First-principles data

formula; symmetry; method; largest local spin moment inside an integration sphere [μB]
PdVTe6; P-1; r2SCAN+rVV10; 1.79